Computed values

isolated W atom on a suspended pristine 1H-MoS2 monolayer by RPBE on r²SCAN+rVV10 geometries (remark: the same calculation in r2SCAN+rVV10 missed its lab check) → penetration transition-state energy vs. free atom 0.28 eV
the reaction Mo((CH3)3CN)2Cl2* → Mo(CH3C(CH2)(CH3)N)((CH3)3CN)Cl2* + H* on Mo(110) by rev-vdW-DF2 (remark: this method missed its lab check; it probably has a faster way to split) → activation energy (Ea) relative to the adsorbed reactant state 0.70 eV, apparent activation energy relative to the gas-phase reactant -4.83 eV
one calcium atom on an unsupported 1H-WSe2 monolayer with a pair of selenium vacancies stacked directly above one another in the two faces by RPBE on r²SCAN+rVV10 geometries (remark: the same calculation in r2SCAN+rVV10 missed its lab check) → Eb at the lowest-energy site, relative to the free atom (positive = bound) 2.12 eV, penetration transition-state energy vs. free atom 2.62 eV, energy of the most strongly bound site measured from the adatom state on the pristine sheet -2.06 eV, ΔETS for passing through the sheet (ref. adatom on pristine sheet) 2.68 eV
tetragonal (P42/nmc) phase of HfO2 with cation-site Ta on 6.25% of cation sites and anion-site N on 3.12% of anion sites, relaxed lattice parameters and positions (zero stress), one Hf30Ta2O62N2 SQS, no configurational averaging by HSE06 on r²SCAN+rVV10 geometries (remark: the same calculation in r2SCAN+rVV10 missed its lab check; the tetragonal cell is distorted, and is tetragonal only on average) → energy referenced to the polar Pca21 structure 59.7 meV per formula unit
the gas-phase ion-pair formation e⁻ + LuF2 → LuF⁺ + F⁻ + e⁻ by r²SCAN-D4//ωB97X-D3(BJ) (remark: not checked against measurements) → thermochemical threshold at 0 K 9.80 eV
the gas-phase reaction SBr → S + Br by ωB97M-V//PBE0-D3(BJ) (remark: not checked against measurements) → bond dissociation enthalpy at 298 K 241.3 kJ mol⁻¹, reaction Gibbs free energy at 298 K and 1 bar 212 kJ mol⁻¹, reaction Gibbs free energy at 500 K and 1 bar 192 kJ mol⁻¹, reaction Gibbs free energy at 700 K and 1 bar 172 kJ mol⁻¹
reorganized amorphous InGaZnO4 surface with OH termination after HF adsorption to a coverage of 1.7 nm⁻², reaction HF(g) → HF(surface, split or whole), surface unit cell of 1.16 nm² by r²SCAN+rVV10 (remark: not checked against measurements; a rebuilt layer, which a real surface needn't reach; one patch of a glass that a learned potential made) → mean energy of reaction for building up this coverage from zero -1.58 eV, incremental reaction energy, averaged from 0.9 per nm² up to this coverage -1.56 eV
amorphous In-Zn-O with In:Zn = 1:3, In atom (neighbours O at 2.06, 2.07, 2.17, 2.27, 2.36 and 2.46 Å; nearest metal Zn at 3.17 Å; 3.31 Å from the defect) at interstitial H (charge 0; as H on metal; nearest metals Zn at 1.7 Å, Zn at 2.1 Å, Zn at 2.8 Å, Zn at 3.0 Å and Zn at 3.1 Å) by LAK on r²SCAN geometries (remark: a learned potential made the glass; the structure isn't a minimum in HSE06; this form is never the stable one in HSE06) → integrated s spin density within the atom's PAW sphere -0.001 electrons, l = 1 projected spin population in the atom's PAW augmentation sphere -0.001 electrons, spin-up minus spin-down d occupation in the atom's PAW sphere 0.000 electrons
C2H4* → CH2CH* + H* on Rh(111) by RPBE//rev-vdW-DF2 → activation energy (Ea) relative to the adsorbed reactant state 0.62 eV, apparent activation energy relative to the gas-phase reactant 0.10 eV
CH3NCH* dissociation into CH3N* and CH* on W(110) by optB88-vdW//rev-vdW-DF2 (remark: the same calculation in rev-vdW-DF2 missed its lab check) → activation energy (Ea) relative to the adsorbed reactant state 0.53 eV
vacuum-separated HfO2 (111) slab containing 5 cation planes and constructed from the non-centrosymmetric orthorhombic structure (space group Pca2_1), without surface passivation, polar axis along [001] by r²SCAN+rVV10 (remark: not checked against measurements) → mean M–(μ_2-O) bond distance on the face with positive bound charge 2.04 Å, mean Bader charge of 2-coordinate oxygen at the positively polarised face -1.31 e, mean M–(μ_3-O) bond distance on the face with positive bound charge 2.14 Å, mean Bader charge of 3-coordinate oxygen at the positively polarised face -1.34 e, mean M–(μ_4-O) bond distance on the face with positive bound charge 2.17 Å, mean Bader charge of 4-coordinate oxygen at the positively polarised face -1.34 e
C-type (bixbyite) In2O3(111) without adsorbates, surface In atom (bonded to 5 O, and to O of the adsorbate; 1.2 Å below the adsorbate-free surface's top heavy atom; one of 2 alike) beside reacted acetic acid (split into C2H3O2 (on In) and H (on O)), at a coverage of 0.56/nm² by PBEsol ΔSCF on r²SCAN+rVV10 geometries (remark: its calibration, in a metal, may not carry over; other products may be lower) → In 3d5/2 XPS binding energy referred to the vacuum level of the surface before adsorption and calibrated to a single measured peak 449.47 eV
hexagonal La2O3 (space group P-3m1), F on O's site, charge 0, spin 1/2, on the O site with 6 La at a mean 2.73 Å, about C3v symmetry, nucleus: La with 6 O at 2.33 to 2.79 Å and 1 F at 2.79 Å, 3.73 Å from the atom with the most spin, mean of 3 alike by r²SCAN on HSE06 geometries (remark: this charge is never the stable one; the defect's images may have set the spin's place) → Voronoi spin population of the atom 0.054 electrons
(001)-stacked superlattice of perovskite-structured SrTiO3 and LaAlO3, 2/2 periodicity in cation planes, stress-free P4bm structure, pseudocubic frame with a ≤ b by DFT (LDA) (remark: not checked against measurements) → lattice parameter a 3.787 Å, lattice constant b 3.787 Å, lattice constant c 3.835 Å, formula unit volume Vfu 55.01 Å³, average inter-octahedral bond angle at the shared anions 171.0 degrees
zincite (ZnO), Cu on the Zn site, charge +1, spin 1, about C1 symmetry, nucleus: Zn with 4 O at 1.95 to 2.05 Å, 3.22 Å from the atom with the most spin by hybrid DFT (HSE06) (remark: the isotropic part lacks core polarization) → ⁶⁷Zn HFC tensor eigenvalue of least magnitude -2.72 MHz, ⁶⁷Zn HFC tensor eigenvalue of intermediate magnitude -4.05 MHz, ⁶⁷Zn A-tensor principal value (largest by magnitude) -4.28 MHz
C2H6/a-Al2O3 with 7.2 surface OH groups per nm², coverage 0.90 × 10¹⁴ cm⁻², molecular state by r²SCAN+rVV10 (remark: not checked against measurements; one small patch, and a learned potential made the glass; the surface is metastable, as it has a lower form) → adsorption energy, negative when adsorption is favourable -0.33 eV
Si2N2O (space group Cmc21, #36), Cu on the Si site, charge +1, spin 2, about C1 symmetry, nucleus: N with 2 Si at 1.74 to 1.75 Å and 1 Cu at 1.88 Å, 1.88 Å from the atom with the most spin by DD-PBE0 on HSE06 geometries → ¹⁴N isotropic hyperfine coupling constant 12.4 MHz, axial part b of the ¹⁴N hyperfine interaction (A∥ = a_iso + 2b) 7.99 MHz, e²Qq/h (¹⁴N) 3.89 MHz, Voronoi spin population of the atom 0.786 electrons
Cu2O(100) with a bridging OH density of 5.6 nm⁻², as a model of the native oxide on Cu, bis(ethylcyclopentadienyl)ruthenium adsorbed on a full inhibitor layer of aniline (bound by aniline + OH* → C6H6N* + H2O; 4.2 per nm²), surface cell area 1.43 nm², p = 10 Pa by transition-state theory on rev-vdW-DF2//r²SCAN+rVV10 (remark: not checked against measurements; with estimated vibrations) → log10 θeq of the intact molecule at 250 °C, neglecting reactions -9.3
a-WO3 with 4.1 OH/nm² (W native oxide model), inhibitor layer of acetic acid (bound by AcOH + OH* → C2H3O2* + H2O), A = 1.46 nm², θ = 0.7 molecules nm⁻² by r²SCAN+rVV10 (remark: one patch of a glass that a learned potential made) → fraction of surface area covered by the molecules' vdW spheres 0.11, diameter of the largest gap in the layer 10.6 Å, mean height of the topmost atoms of the molecules above the surface 2.5 Å
the gas-phase oxidative addition Ni(CO)3 + HI → NiHI(CO)3 by transition-state theory with Eckart tunneling on ωB97M-V//ωB97X-D3(BJ) (remark: this method missed its lab check on rates; one step's saddle wasn't found in DFT; may be far slower at low pressure) → common logarithm of the high-pressure limiting rate coefficient in cm³ molecule⁻¹ s⁻¹ at 100 °C -15.2, common logarithm of the high-pressure limiting rate coefficient in cm³ molecule⁻¹ s⁻¹ at 200 °C -14.8, common logarithm of the high-pressure limiting rate coefficient in cm³ molecule⁻¹ s⁻¹ at 300 °C -14.5, common logarithm of the high-pressure limiting rate coefficient in cm³ molecule⁻¹ s⁻¹ at 400 °C -14.2
Kr + Os system (two neutral atoms in free space), head-on impact, CM-frame energies, lowest electronic state obtained by scalar-relativistic PBE0 (remark: not checked against measurements) → minimum internuclear distance at a collision energy of 300 eV 0.938 Å, minimum internuclear distance at a collision energy of 1000 eV 0.692 Å, minimum internuclear distance at a collision energy of 3000 eV 0.510 Å
S at the Σ13 (510)[001] symmetric tilt grain boundary in fcc Cu, substituting for Cu, 1.02 solute atoms per nm² by LAK + Landauer transport (remark: the same calculation in r2SCAN missed its lab check on pure metals' clean boundaries; may not be converged) → excess specific resistance relative to the clean boundary 0.126 fΩ m², area-normalized resistance 0.241 fΩ m², mean electron reflectance 21.4 %, ballistic Landauer conductance per unit area 0.8851 ×10¹⁵ S/m²
clean Ru(0001) surface, B atom (in BCl2; bonded to 2 Cl, and to 3 Ru of the surface) of the adsorbed product of the step BCl3 → BCl2* + Cl*, at a coverage of 0.99/nm² by r²SCAN ΔSCF on r²SCAN+rVV10 geometries (remark: not checked against measurements; the product may have lower forms) → work-function-corrected B 1s binding energy shift vs. B with 3 bonded Cl neighbours in BCl3 vapour (Φ of the adsorbate-free surface added) -4.85 eV, initial-state B 1s CLS vs B bonded to 3 Cl in BCl3(g), after adding Φ of the adsorbate-free surface -1.27 eV, screening contribution ΔE_scr to the B 1s XPS shift from B with 3 Cl nearest neighbours in BCl3 vapour, after adding the surface's pre-adsorption work function -3.58 eV
titanium-doped HfO2 in the polar Pca2_1 phase, Ti on 6.25% of cation sites, (001)-oriented film at -3% epitaxial strain, biaxial, one Hf30Ti2O64 special quasirandom structure, uniform switching through the Pbcm phase, oxygen ions passing through the cation planes by DFT (LDA) (remark: the same calculation in r2SCAN+rVV10 missed its lab check; real films switch at far lower fields) → theoretical intrinsic coercivity from the steepest slope of the polarization-reversal path, forward 20.3 MV/cm, Ec (intrinsic, max. path slope, backward) 20.1 MV/cm